First-principles data

Within PBEsol, a neutral vacant Rb site (Va_Rb) in rhombohedral RbMg4Sb3 [No. 166] (relative to the pure elements, supercell of 32 atoms) is found to have an E_form of 2.42 eV.